At the r²SCAN, harmonic level, Hf2 Si1 (I4/mcm, no. 140) (element: Hf) shows a single-axis r.m.s. atomic displacement √⟨u²⟩ of Hf at T = 298 K (r2SCAN meta-GGA) of 0.057 Å.